## β-NaGaO2
DFT-r2SCAN results
mass density: 3.95 g cm⁻³
E_coh: 4.46 eV/atom
measured: density 3.91 g/cm³ (β-NaFeO2 type)

## magnesium zinc selenide (MgZnSe2) in Pmn21
DFT-r2SCAN results
mass density: 4.20 g cm⁻³
E_compound − E_competing phases: 14 meV/atom
E_coh: 3.21 eV/atom

## Nb-Mo-Re compound NbMo2Re in Immm
DFT-r2SCAN results
mass density: 12.27 g cm⁻³
E_compound − E_competing phases: 52 meV/atom
E_coh: 6.44 eV/atom
density of states at the Fermi level: 0.51 per eV per atom

## NiPdGe2 in Pmc21
DFT-r2SCAN results
mass density: 8.76 g cm⁻³
E_compound − E_competing phases: 12 meV/atom
E_coh: 4.46 eV/atom
density of states at the Fermi level: 0.27 per eV per atom

## yttrium rhodium antimonide (YRhSb) in F-43m, ISPIN = 1
DFT-r2SCAN results
mass density: 7.52 g cm⁻³
E_coh: 5.09 eV/atom
density of states at the Fermi level: 0.964 per eV per atom

## calcium magnesium titanium oxide (CaMgTi2O6) in P42/nmc
DFT-r2SCAN results
mass density: 4.05 g cm⁻³
E_compound − E_competing phases: 35 meV/atom
E_coh: 6.33 eV/atom

## BiInTeO6 in P-31c
DFT-r2SCAN results
mass density: 7.32 g cm⁻³
E_compound − E_competing phases: 22 meV/atom
E_coh: 4.07 eV/atom

## lead lanthanum telluride (PbLa2Te4) in I-42d
DFT-r2SCAN results
mass density: 7.07 g cm⁻³
E_compound − E_competing phases: 41 meV/atom
E_coh: 4.27 eV/atom

## Mg8Hg24Te32Br in R3m, ISPIN = 1
r²SCAN+rVV10 results
mass density: 6.83 g cm⁻³
E_coh: 2.09 eV/atom
density of states at the Fermi level: 0.243 per eV per atom

## dysprosium selenide (Dy2Se3) in Pnma
HSE06+D3 results
mass density: 8.10 g cm⁻³
E_compound − E_competing phases: -86 meV/atom

## Au-Hg compound Au5Hg8 in I-43m
DFT-r2SCAN results
mass density: 16.08 g cm⁻³
E_compound − E_competing phases: 120 meV/atom
E_coh: 1.50 eV/atom
density of states at the Fermi level: 0.24 per eV per atom

## 1T-HfTe2 in P-3m1
optB88-vdW results
mass density: 7.76 g cm⁻³
E_compound − E_competing phases: -109 meV/atom
density of states at the Fermi level: 0.25 per eV per atom

## Ho2HgO4 in C2/m
DFT-r2SCAN results
mass density: 9.71 g cm⁻³
E_compound − E_competing phases: -15 meV/atom

## thulium tantalum vanadium carbide (Tm7Ta8VC16) in P-1, ISPIN = 1
DFT-r2SCAN results
mass density: 12.02 g cm⁻³
density of states at the Fermi level: 0.199 per eV per atom

## Hf2Rh5In in Pbam
DFT-r2SCAN results
mass density: 12.97 g cm⁻³
E_compound − E_competing phases: -34 meV/atom
E_coh: 6.15 eV/atom
density of states at the Fermi level: 0.57 per eV per atom

## V36C24N in Pmm2, ISPIN = 1
DFT-r2SCAN results
mass density: 6.01 g cm⁻³
E_coh: 6.38 eV/atom
density of states at the Fermi level: 0.446 per eV per atom